N(i) migration in yttrium oxide fluoride (rhombohedral, charge state -3) was studied in RPA+ on r²SCAN's orbitals (remark: In r2SCAN a form with the displaced host atom further from the guest, or the host further rearranged, lies up to 0.5 eV below the lowest compact form; In r2SCAN the search met a form with two or more host atoms on other elements' sites, 1.3 eV under the path's top; this method missed its lab check), where its migration barrier in the (0 0 1) plane equals 2.30 eV.
A phosphorus-on-selenium substitution in AlSiSe3 (P-31m) was studied in r²SCAN+rVV10 with HSE06 band edges, where its number of singly occupied orbitals in the +1 charge state equals 0.00, its number of singly occupied orbitals in the 0 charge state equals 1 and its number of singly occupied orbitals in the -1 charge state equals 0.00.
Within r²SCAN with HSE06 band edges, a strontium-on-barium substitution in barium hydride nitride (R-3m) is found to have a trap level E_t − E_v (4+/3+) of 0.55 eV and a trap depth E_c − E_t (4+/3+) of 1.43 eV.
Al on Mg's site in Mg2SiSe4 (Pnma) (site 4a at 0 0 0, in the growth that favours it most) was studied in r²SCAN with HSE06 band edges (remark: further charges may be stable), where its formation energy with the Fermi level at midgap equals 0.57 eV.